Calculated properties

Formula & System & Method & Remark & Result \\
\hline
(0001) surface of α-Al$_{2}$O$_{3}$, hydroxylated with 15.3 bridging OH per nm² & reaction O-H* + AsCl3 → O-AsCl2* + HCl (first ligand exchange), 1.37 nm² cell & r²SCAN+rVV10 & - & ΔE$_{ZPE}$ for the forward barrier from the adsorbed state -0.03 eV; ΔZPE‡ relative to the separated reactants -0.02 eV; zero-point vibrational energy (ZPVE) correction to the adsorption energy prior to reaction 0.01 eV; vibrational zero-point energy of the separated products relative to the separated reactants -0.13 eV \\
α-cristobalite SiO$_{2}$(101) surface with a single-silanol density of 4.9 nm⁻² & reaction O-TaCl4* + AlHMe2 → O-TaHCl3* + AlMe2Cl (ligand swap with a co-reactant; following O-H* + TaCl5 → O-TaCl4* + HCl; the grafted Ta is bonded to one O and one OH of the surface), 1.63 nm² cell & r²SCAN+rVV10 & the saddle may be that of another motion & zero-point correction to E$_{a}$ from the adsorbed state -0.02 eV; zero-point correction to E$_{TS}$, with the separated reactants as the zero of energy 0.07 eV \\
(0001) surface of β-Si$_{3}$N$_{4}$ terminated by NH$_{2}$ (6.0 nm⁻²) and NH (6.0 nm⁻²) & etch step (*N)2(*NH)SiCl + HF(g) + H2O(g) → (*N)2SiClF···*NH2 + H2O(g) (HF adding across the Si-N back bond (to *NH), with H2O as the proton's relay), 1.50 nm² cell & r²SCAN+rVV10 & - & ZPE(TS) − ZPE(adsorbed reactant) -0.10 eV; ZPE correction to E$_{TS}$ (referenced to the separated reactants) 0.06 eV; zero-point vibrational energy (ZPVE) correction to the coadsorption energy of the two unreacted molecules 0.16 eV \\
Ge(111), with one H on each top Ge atom & etch step (*Ge)SiCl3 + HF(g) → *GeH + SiCl3F(g) (HF breaking the last Si-Ge back bond), 1.25 nm² cell & r²SCAN+rVV10 & - & ZPE(TS) − ZPE(adsorbed reactant) -0.12 eV; ZPE correction to E$_{TS}$ (referenced to the separated reactants) -0.08 eV; zero-point contribution to the adsorption energy of the reactant 0.04 eV; vibrational zero-point energy of the separated products relative to that of the separated reactants 0.01 eV \\
otherwise bare InN(10$\bar{1}$0) & reaction NH3(g) + H* → NH2* + H2(g) (exchange with a surface group; the molecule's H atom bonds to the surface group's H atom, and the rest of the molecule stays on the surface) at a surface In atom, 1.61 nm² cell & r²SCAN+rVV10 & - & zero-point correction to E$_{a}$ from the adsorbed state -0.13 eV; zero-point correction to E$_{TS}$, with the separated reactants as the zero of energy -0.03 eV; ZPE contribution to the adsorption energy of the precursor state before reaction 0.10 eV; zero-point vibrational contribution to the energy of reaction, from isolated reactants to isolated products -0.12 eV \\